Computed values

triclinic ordered GeSe$_{0.25}$S$_{0.75}$ in P$\bar{1}$, cadmium-on-germanium substitution, an ordered alloy, on the 2i site with 3 S neighbours at a mean 2.44 Å, with chemical potentials relative to the elements of 0 eV for Cd and 0 eV for Ge by r²SCAN+rVV10 with HSE06 band edges (remark: not checked against measurements) => charge-state 0 formation energy (E$_{F}$ at the VB maximum) -0.45 eV, defect formation energy with E$_{F}$ halfway between the VBM and CBM -0.45 eV
reaction Al(N(CH3)2)3* → Al(N(CH3)2)2* + N(CH3)2* on Al/Ni-terminated NiAl(110) precovered with 3.0 (EtCp) per nm², supercell area of 1.64 nm² by harmonic transition-state theory on RPBE//rev-vdW-DF2 (remark: the layer rearranges into a higher form than its reference, and a lower one may exist; may be too fast, as any rise to the separated fragments isn't counted) => log10 of the reactive sticking probability at 300 °C, assuming no blocking by the layer -43.9
OH⁻-mediated Ge–O bond cleavage in Ge(GeH$_{3}$)(OH)$_{2}$–OGeH$_{3}$ in water, a cluster model of germanium's native oxide, with 3 extra explicit water molecules and 1 M etchant, via an associative route by LC-ωPBE-D3(BJ)/SMD//B3LYP-D4 (remark: this method missed its lab check; the change with temperature is unreliable) => per-bond log10 TST rate (rate in s⁻¹) for 1 M etchant at T = 80 °C 5.1
Ru(dmpd)2 adsorbed on Ru(10-15) precovered with 5.9 O per nm², 1.69 nm² cell, dmpd: 2,4-dimethylpentadienyl by RPBE//rev-vdW-DF2 (remark: the same calculation in rev-vdW-DF2 missed its lab check on clean surfaces; the layer rearranges into a higher form than its reference, and a lower one may exist; an adsorbed state may be short-lived; the search may have missed a lower arrangement of the layer; it binds differently on the clean surface) => ΔE$_{ads}$ relative to the clean surface (positive = weaker adsorption) 2.45 eV
dried amorphous SiO2, with strained, exposed Si and 1.4 free OH per nm², C atom (bonded to 3 H and C; one of 4 alike) of intact adsorbed Si(OEt)4, coverage 0.69 per nm² by r²SCAN on r²SCAN+rVV10 geometries (remark: one small patch, and a learned potential made the glass; the surface is metastable, as it has a lower form; at best metastable, as a reacted form is lower) => ground-state Bader charge of C 0.07 e, Bader charge of C with the core hole (hole charge included) -1.09 e, increase in the adsorbate's Bader electron population with the core hole (an overestimate of the charge transfer) 0.05, range of initial-state C 1s core-level shifts among like atoms (max − min) 0.48 eV
reaction Zr(CH3)* → Zr* + CH3* on Al-terminated D023-ZrAl3(110) by harmonic transition-state theory on rev-vdW-DF2 (remark: this method missed its lab check on barriers; the saddle has no imaginary mode on a rigid slab) => log10(k$_{f}$/s⁻¹) at 200 °C 1.2, log10(k$_{f}$/s⁻¹) at 300 °C 2.9, log10(k$_{f}$/s⁻¹) at 400 °C 4.0, log10 of the backward rate constant in site⁻¹ s⁻¹ at 300 °C and unit coverages 7.4
cluster of 2 cobalt atoms on β-phase Si$_{3}$N$_{4}$(0001) carrying 6.0 Si-H bonds and 6.0 NH groups per nm², most stable structure found, including reactions with the surface by r²SCAN+rVV10 (remark: this method missed its lab check; it reacts with the surface, and a lower structure may well be missing) => energy gain per atom on clustering of isolated adatoms (positive if clustering is favorable) 0.61 eV, average energy per atom needed to remove all atoms of the cluster from the surface to vacuum as free atoms 2.39 eV
ordered Hf$_{0.5}$Zr$_{0.5}$O$_{2}$ in Pc, silicon-on-hafnium substitution adjacent to a lanthanum-on-zirconium substitution, polar orthorhombic phase, Hf and Zr in alternate (001) planes, charge -1, atom: Si with 4 O at 1.65 to 1.70 Å, part of the defect by HSE06 ΔSCF on r²SCAN geometries (remark: such values missed their lab check; the frozen core may make Si's shifts 10 to 20% too large) => Si 2p binding energy minus that of silicon substituting for hafnium in charge state 0 -0.47 eV
an interstitial O2 molecule in amorphous Ga-Zn oxide (Ga:Zn = 5:1), mean over sites beside voids, Fermi level at the conduction band minimum, against O2 gas by DFT-r2SCAN (remark: a learned potential made the glass; not checked against measurements, and a related check on crystals missed; without dispersion) => energy required to form the defect in charge state 0 0.74 eV, energy required to form the defect in charge state -1 -0.08 eV, energy required to form the defect in charge state -2 -0.73 eV
bare beta-Ga$_{2}$O$_{3}$(010), reaction Ga* + 3 HCl(g) + 2 THF(g) → Ga vacancy holding 3 H + GaCl3(THF)2(g) at a top Ga atom (originally bonded to 3 O), 1.37 nm² supercell by rev-vdW-DF2//r²SCAN+rVV10 (remark: not checked against measurements; the surface is metastable, as it has a lower form) => overall ΔE per removed atom -5.25 eV
near-interface O interstitial in the m-ZrO$_{2}$(001)/a-SiO$_{2}$ stack, 2.4 Å into the monoclinic ZrO2 from interface 1, bonded to 1 O at charge +2, bonded to 1 Si + 1 Zr at charge -2 by TASK (remark: one site in one model; a metastable level in HSE06; the defect moves or rebonds away from this site; the same calculation in HSE06 missed its lab check) => CTL (+1/0) relative to the m-ZrO$_{2}$ VBM 0.39 eV, CTL (0/-1) relative to the m-ZrO$_{2}$ VBM 2.02 eV, CTL (-1/-2) relative to the m-ZrO$_{2}$ VBM 1.35 eV
reactant complex of the gas-phase abstraction Ir(EtCp)(CO)2 + CH3 → Ir(cyclo[C(CHCH3)CHCHCHCH])(CO)2 + CH4, calculated as a doublet by PW6B95-D3(BJ)//ωB97X-D3(BJ) (remark: not checked against measurements) => 298 K enthalpy referenced to the isolated reactants -5.2 kJ/mol
F-decorated Σ3(111)/[1$\bar{1}$0] coherent twin GB in fcc-Al, substitutional at Al site, 1.21 solute atoms/nm² by PBEsol + Landauer transport (remark: the same calculation in r2SCAN missed its lab check on pure metals' clean boundaries; the solute hardly binds there; the solute's site lies off the boundary plane; may not be converged) => solute-induced increase in specific grain boundary resistance 0.056 fΩ m², RA 0.188 fΩ m², mean reflection coefficient for electrons 21.7 %, conductance per area from the Landauer formula 1.153 ×10¹⁵ S/m²
reaction Al(Me-amd)I2* → Al(Me-amd)I* + I* on Al/Cu-terminated η2-CuAl(001) (axes b < c < a), Me-amd: N,N'-dimethylacetamidinate by r²SCAN+rVV10//rev-vdW-DF2 (remark: this method puts whole depositions too far uphill) => surface reaction energy ΔE, each adsorbate in its own cell -0.24 eV
orthorhombic (Pca2_1) Hf$_{0.5}$Zr$_{0.5}$O$_{2}$(001) ferroelectric capacitor with Ti-terminated TiN(111) electrodes at zero bias, 8 cation layers thick, ordered alloy, rock-salt TiN strained to match the film, abrupt interfaces, single domain, polarization referenced to cubic fluorite, 1/2 extra H per outermost cation at the top interface, polarization pointing toward that interface by RPBE on r²SCAN+rVV10 geometries (remark: the same calculation in HSE06 missed its lab check) => electron SBH at the interface on the tail side of the polarization vector 0.88 eV, n-type Schottky barrier with polarisation pointing towards the interface 1.33 eV, hole SBH at the interface on the tail side of the polarization vector 3.29 eV, hole SBH at the interface on the head side of the polarization vector 2.84 eV
wet-chemical step in which aqueous HF$_{2}$⁻ breaks the Si-Cl bond on post-halogen-etch silicon (modeled as the cluster Si(SiH$_{3}$)$_{3}$-Cl), with 1 more explicit water and 1 M etchant, adduct-forming associative path by DLPNO-CCSD(T)/CBS//B3LYP-D4 plus ωB97M-V/SMD solvation (remark: this method missed its lab check; no saddle was found, so a constrained structure stands in for it; with so few waters the separated reactants lie too high, so the etchant seems too reactive) => Gibbs free energy of TS2 (Si–Cl bond cleavage) relative to the separated reactants at 25 °C -6.8 kJ/mol
4H-SiC, mercury-on-silicon substitution, 4H polytype, charge 0, spin 1, on the hexagonal site of Si, about Cs symmetry, nucleus: Si with 4 C at 1.84 to 1.88 Å, 1.84 Å from the atom with the most spin by PBEsol on HSE06 geometries (remark: the isotropic part lacks core polarization) => ²⁹Si isotropic hf coupling (A$_{xx}$ + A$_{yy}$ + A$_{zz}$)/3 7.53 MHz, ²⁹Si anisotropic HFCC A$_{aniso}$ (A∥ = A$_{iso}$ + 2A_aniso) 0.15 MHz
zinc-blende ZnS in F-43m, vacancy of S next to interstitial H, charge +1, atom: Zn with 1 H at 1.79 Å and 3 S at 2.33 to 2.39 Å, 1.8 Å from the defect by PBEsol ΔSCF on r²SCAN geometries (remark: such values missed their lab check, which had only other elements) => Zn 2p core-level shift relative to the perfect crystal 0.52 eV
gas-phase dissociative electron attachment e⁻ + CoCp(NCMe) → Co(NCMe)⁻ (as loosely held pieces) + Cp, NCMe: acetonitrile by B2GP-PLYP-D3(BJ)//ωB97X-D3(BJ) (remark: not checked against measurements; a ground state's spin is unsure; spin-contaminated) => thermodynamic energy threshold E$_{thr}$ at 0 K 2.60 eV
N replacing one Si atom near the interface of the HfO$_{2}$/Si(001) stack after H addition, 1.8 Å into the silicon from its upper (001) interface with HfO$_{2}$ (interface 1) by DFT-HSE06 (remark: one site in one model; includes a wider rearrangement of the stack; its depth differs with its charge; not checked against measurements) => defect binding energy (positive if binding is favorable) relative to H_i placed 7.9 Å inside the Si, with the Fermi energy at the VBM of Si 2.60 eV, BE vs. interstitial H at depth 7.9 Å in Si (E$_{F}$ at Si midgap, positive = bound) 2.60 eV, binding energy E$_{b}$ vs. H_i located 7.9 Å into the Si (E$_{F}$ at the Si CBM, positive = bound) 1.96 eV
gas-phase dissociative ionization e⁻ + VCp(OH) → V(OH)⁺ + Cp + 2 e⁻ by CCSD(T)//ωB97X-D3(BJ) (remark: not checked against measurements) => thermodynamic energy threshold E$_{thr}$ at 0 K 11.69 eV
3-atom Sn cluster on θ-TaN(0001) terminated by one monolayer of NH in the next N positions, no reaction with the surface by r²SCAN+rVV10 (remark: this method missed its lab check; the program warned about an electronic state; the slab's magnetism may be an artefact; an idealized termination) => ΔE(upright or heaped − flat-lying) 0.24 eV
cubic Cu in Fm$\bar{3}$m, substitutional Co-Mn pair (both on Cu sites), 108-site cell, d = 2.56 Å (sites 2.53 Å apart), 4 host neighbours in common, FM-aligned moments by DFT-r2SCAN => V$_{rel}$(pair) − ΣV_rel(isolated defects) -0.4 Å3, maximum displacement d$_{max}$ of the host atoms 0.04 Å, partial charge on cobalt from Bader analysis 0.13 e, shortest Co-Cu interatomic distance 2.52 Å, Co off-site displacement 0.03 Å, partial charge on manganese from Bader analysis 0.70 e
wurtzite GaN, gold interstitial defect, charge +2, spin 1/2, about Cs symmetry, nucleus: N with 4 Ga at 1.92 to 1.95 Å, 2.91 Å from the atom with the most spin, mean of 2 alike by DD-PBE0 on HSE06 geometries (remark: the sign means little, as η is near 1) => e²Qq/h (¹⁴N) 0.45 MHz
Mo$_{5}$Si$_{3}$ thermal ALD with alternating MoO$_{2}$Cl$_{2}$ and SiH$_{4}$ pulses, MoO$_{2}$Cl$_{2}$ first, on Si-terminated Mo$_{5}$Si$_{3}$(110), doses: 10 Pa for 2 s then 100 Pa for 10 s, with 5 s purges by a mean-field microkinetic model on optB88-vdW//rev-vdW-DF2 (worse than guessing on published processes) (remark: this model missed its lab check; some by-products' volatility is assumed; saturation is unsure, as dense layers rebuild the surface; no growth of Mo5Si3, with solid SiO2 favoured; that may be false, as this functional puts deposition too far uphill) => net Mo GPC at 100 °C 0.00 atoms/nm², net Si GPC at 100 °C 0.00 atoms/nm², net Mo GPC at 200 °C 0.00 atoms/nm², net Si GPC at 200 °C 0.00 atoms/nm², net Mo GPC at 300 °C 0.00 atoms/nm², net Si GPC at 300 °C 0.00 atoms/nm²
reaction Hf(NH2)Cp2Cl* → Hf(HCl)Cp2(NH)* on Hf/N-terminated HfN(100) by RPBE//rev-vdW-DF2 (remark: the barrier may be far too high, as the path may not begin at the reactant's lowest pose; the path's real top is probably higher; probably too high; only an estimate, as no saddle converged; a reactant or product has no intact minimum) => forward barrier E$_{a}$,fwd, referenced to the adsorbed reactant 3.14 eV
gas-phase ligand exchange Mo((CH3)3CN)2Cl2 + Si2H6 → MoH((CH3)3CN)2Cl + SiH3SiH2Cl by ωB97X-D3(BJ) => length of the reacting Mo–Cl bond in the first reactant 2.29 Å, Mayer bond order of the first reactant's reacting molybdenum–chlorine bond 0.93, q(Mo) (Hirshfeld, reactant 1) 0.70 e, bond distance d(Si–H) (reactant 2, reacting bond) 1.49 Å, Mayer's bond order for the reacting silicon-hydrogen bond in the second-listed reactant 0.95, Hirshfeld charge q(Si) at the reaction centre of the second reactant 0.2 e
reaction of Si(NH$_{2}$)F$_{2}$-N(SiH$_{3}$)$_{2}$ (Si3N4 cluster model) with two HF in water to break the Si–N bond, associative mechanism, 3 additional explicit waters, preformed etchant complex at 1 mol/L by LC-ωPBE-D3(BJ)/SMD//B3LYP-D4 (remark: this method missed its lab check) => ΔG of the reactant complex vs. separated reactants (25 °C) 36.0 kJ/mol, G(first intermediate, adduct) − G(separated reactants) at 25 °C -29.6 kJ/mol, Gibbs free energy ΔG at 25 °C of the second transition state, in which the Si–F bond forms and hydrogen is transferred, referenced to infinitely separated reactants -19.9 kJ/mol, ΔG of the second intermediate vs. separated reactants (adduct, 25 °C) -48.9 kJ/mol, G$_{rel}$ of the 3rd TS (2 H transfers, T = 25 °C, separated reactants as reference) -44.5 kJ/mol, ΔG(INT3, adduct) vs. separated reactants at 25 °C -94.2 kJ/mol
reaction cyclo[C(CHCH2)CHCHCHCH]* → cyclo[C(CCH2)CHCHCHCH]* + H* on Ni-terminated δ-Ni2Si(100) (axes b < a < c) precovered with 15.3 Si per nm², supercell area of 1.05 nm² by optB88-vdW//rev-vdW-DF2 (remark: not checked against measurements; the surface itself rearranges) => surface reaction energy ΔE, each adsorbate in its own cell 0.36 eV
reaction AlI3* → AlI2* + I* on Al-terminated θ-CuAl2(001) precovered with 2.2 acac per nm², 1.83 nm² cell, acac: acetylacetonate by optB88-vdW//rev-vdW-DF2 (remark: the same calculation in rev-vdW-DF2 missed its lab check on clean surfaces' barriers; the layer rearranges into a higher form than its reference, and a lower one may exist; the layer has a lower arrangement that the search missed; the surface itself rearranges) => forward barrier E$_{a}$,fwd, referenced to the adsorbed reactant 0.21 eV
sapphire (Al$_{2}$O$_{3}$), silicon-on-aluminum substitution adjacent to a lanthanum-on-aluminum substitution, defect charge -1, C1 point symmetry by RPBE at r²SCAN's lattice => average Si–O bond length over 3 bonds to the defect Si 1.714 Å
H-covered Si(100)-(2×1) at 1 ML (one H per dimer atom), reaction Si-H* + VOCl3 → Si-VOCl2* + HCl (ligand exchange on a hydrogen-ended surface), 1.18 nm² supercell by r²SCAN+rVV10 (remark: not checked against measurements; includes a rearrangement after desorption) => E$_{des}$ of the gaseous product -0.20 eV